First-principles data

TASK gives cubic Laves phase NbCr2 (+2.4% uniaxial strain along [110], other dimensions held) an electronic density of states near the Fermi level (within about 0.2 eV) of 0.949 states/eV per atom.

vdW-DF2 predicts that CaTc2O8 (space group P-3m1) has a frequency of the lowest Γ-point optical mode (negative values denote imaginary frequencies) of 28.03 cm-1.

DFT (PBEsol) gives Cs4BeP2 (space group R-3m) a Debye temperature from elastic wave velocities of 138.3 K.

DFT (PBEsol) gives Ga4N3As (space group P3m1) a phonon-limited in-plane resistivity ρab at 300 K of 40.80 μΩ cm, a c-axis electron-phonon resistivity at 300 K of 85.33 μΩ cm, an EPC constant λ of 0.379 and an electron MFP at 300 K of 10.87 nm.

PBEsol+DMFT predicts that NbVCu2Ge4 (space group P4mm) has a largest long-lived d-shell local moment in the paramagnetic state of 0.217 Bohr magnetons, a maximum short-time (τ = 0) d-shell moment of 1.878 Bohr magnetons and a QP mass enhancement of 1.188.

r2SCAN meta-GGA predicts that In2Ga2Sb3As (space group P3m1) has an electronic density of states near the Fermi level (within about 0.2 eV) of 0.060 states/eV per atom.

r2SCAN meta-GGA predicts that ZnSnSbP (space group Cc) has a calculated band gap of 0.53 eV.

SCAN+rVV10 gives In2Ga3Al2As7 (space group R3m) (remark: doubtful: it includes the strain energy of another functional's geometry) a formation energy from the elements of -0.38 eV per atom.

DFT-LDA predicts that K2Na2SeTe (space group P4mm) has a calculated Eg (direct) of 1.915 eV.

r2SCAN+rVV10 gives Zr4NiPd (space group P4/mmm) a cell volume per atom of 19.1 Å3/atom.

optB86b-vdW gives Pb3SnTe4 (space group R-3m) (remark: doubtful: it includes the strain energy of another functional's geometry) a formation energy from the elements of -0.38 eV per atom.

MACE-MPA-0 (machine-learned potential) gives La2ZnTiO6 (space group R-3) a formation energy from the elements of -3.13 eV per atom.

r2SCAN meta-GGA gives Ta4AuC2P (space group P-6m2) a phonon-limited in-plane resistivity ρab at 300 K of 26.90 μΩ cm, a c-axis electron-phonon resistivity at 300 K of 48.21 μΩ cm, an EPC constant λ of 0.482 and an electron MFP at 300 K of 5.321 nm.

PET-OMAD-S (machine-learned potential) predicts that V2AlC MAX phase (space group P6_3/mmc) (-1.5% biaxial strain in the (10-10) plane) has a cell volume per atom of 11.4 Å3/atom.

LAK predicts that Cu4InAu3Sn4 (space group I-42m) (remark: doubtful: it includes the strain energy of another functional's geometry) has a mixing energy relative to CuInSn and CuAuSn in the P42/mmc structure of 4.942 meV/atom.

vdW-DF-cx predicts that YAgSSe (space group Cmm2) (+2.25% uniaxial strain along [010]) has a strain energy of 3.078 meV/atom and a σ (uniaxial, tension positive) of 1.967 GPa.

HSE12s gives LaNi2Al3 (space group P6/mmm) a bulk modulus B0 of 108 GPa.

BLYP+D3(BJ)-ATM predicts that Sr2PtH4 (space group I4/mmm) has a frequency of the lowest Γ-point optical mode (negative values denote imaginary frequencies) of 89.04 cm-1, an ε∞ (isotropic average) of 8.201 and a long-wavelength index of refraction (isotropic average) of 2.864.

r2SCAN meta-GGA predicts that zircon-type CaCrO4 has an a-axis lattice constant of 7.260 Å, a cell parameter along the c axis of 6.279 Å, a mass per unit volume of 3.133 g cm⁻³, a mean nearest-neighbour distance of 1.776 Å and an average bond length from Cr to its 4 closest atoms of 1.654 Å. When it is measured, a = 7.265 Å (tetragonal) and the density is 3.12 g/cm³.

rVV10 gives As3S3O2 (space group I4/mmm) (remark: without LO-TO splitting) a top zone-centre optical mode of 515 cm-1.

MACE-MPA-0 (machine-learned potential) predicts that TiWAl (space group Fmm2) has a cell volume per atom of 16.0 Å3/atom.

PBEsol+DMFT gives TiV2CN2 (space group Cm) a largest long-lived d-shell local moment in the paramagnetic state of 0.229 Bohr magnetons, a maximum short-time (τ = 0) d-shell moment of 1.723 Bohr magnetons and a QP mass enhancement of 1.262.

DFT-LDA predicts that GaPOS3 (space group P1) has a calculated band gap of 2.84 eV.

r2SCAN0 gives CuCdGaS3 (space group Cm) (on the lattice of CuCdAlS3) a calculated Eg (direct) of 2.368 eV.

r2SCAN meta-GGA predicts that CaLa2AgAl3Ge2 (space group Amm2) has a mass per unit volume of 5.294 g cm⁻³, a mean nearest-neighbour distance of 2.870 Å, an a-axis lattice constant of 4.477 Å, a b of 12.38 Å, a cell parameter along the c axis of 7.382 Å and a mean bond length between the Ag site and its 9 nearest neighbours of 2.883 Å.

r2SCAN+rVV10 gives Mg4Cu3AgAl4 (space group P2/m) a formation energy from the elements of -0.17 eV per atom.

MS-B86bl predicts that B2 CoAl has a cell volume per atom of 11.4 Å3/atom.

PET-OMAD-S (machine-learned potential) predicts that BaGeS2 (space group Pm) has a polycrystalline shear modulus in the Voigt-Reuss-Hill approximation of 19.26 GPa, an isotropic Young's modulus in the Voigt–Reuss–Hill (VRH) scheme of 50.15 GPa, a ν (Hill average) of 0.302, a polycrystalline longitudinal sound velocity of 3.890 km/s, a polycrystalline shear wave velocity of 2.073 km/s and a Debye temperature from elastic wave velocities of 234.6 K.

r2SCAN meta-GGA gives AgCu (space group P6_3/mmc) (on the lattice of SnCu) a frequency of the lowest Γ-point optical mode (negative values denote imaginary frequencies) of 57.76 cm-1.

HSE06 hybrid DFT predicts that BaGa2Se4 (space group Cccm) has a calculated band gap of 2.88 eV.

DFT (PBEsol) predicts that Zn3Se2Te (space group P3m1) (remark: without LO-TO splitting) has a top zone-centre optical mode of 237 cm-1.

r2SCAN+D4 predicts that Al5P3Sb2 (space group I-4m2) (remark: doubtful) has a direction-averaged hole mass mh (harmonic mean) of 0.319 mₑ.